Computed values

At the RPBE//rev-vdW-DF2 level, MoO2Cl2 adsorbed on Mo(321) precovered with 7.2 Cl per nm² (1.11 nm² cell) (remark: a rough estimate, and no saddle) shows an energy to press the molecule through the layer, relative to the gas of 0.87 eV.